DFT results

Crystal	Space group	Functional	Single-crystal elastic constant C33 [GPa]	Single-crystal elastic constant C44 [GPa]	Single-crystal elastic constant C66 [GPa]
AlB2-type TaB2	P6/mmm	r2SCAN+D4	469	227	243